r2SCAN+rVV10 predicts that a slab model of the antipolar orthorhombic Pbca HfO2 (100) surface (free-standing, 12 cation layers) (pristine surface, indexed using lattice parameters 10.0, 5.2 and 5.0 Å) (remark: not checked against measurements) has a surface stress component parallel to the 5.04 Å lattice vector (positive = tensile) of -2.36 N/m, an in-plane surface stress normal to the 5.04 Å lattice vector (positive = tensile) of 0.69 N/m and a shear surface stress abs(f_12) (axis 1 along the 5.04 Å lattice vector) of 0.01 N/m.